DFT results

r²SCAN predicts that RbEu(SO4)2 (C2/c) has a rubidium phonon band centre of 72 cm^-1, a europium phonon band centre of 120 cm^-1, a sulfur phonon band centre of 672 cm^-1 and an oxygen phonon band centre of 503 cm^-1.